First-principles data

At the DFT (r2SCAN) level, a Ga atom (bonded to 4 O; 2.33 Å from the defect) at an O vacancy (charge +2; the missing O was bonded to 1 Ga and 2 Zn; nearest metals Zn at 2.3 Å, Ga at 2.3 Å, Ga at 3.0 Å, Zn at 3.2 Å and Ga at 3.8 Å) in low-density a-InGaZnO₄ model with ρ = 5.53 g·cm⁻³ (remark: not checked against measurements; a learned potential made the glass; includes a lasting rearrangement of the glass; without the cell's charged background, about 0.2 eV higher per unit of positive charge; with the core hole its sign may differ) shows an initial-state Ga 1s binding-energy shift (relative to its element's mean in the defect-free film) of 0.29 eV and an initial-state Ga 1s binding-energy shift (relative to the same atom without the defect) of 0.44 eV.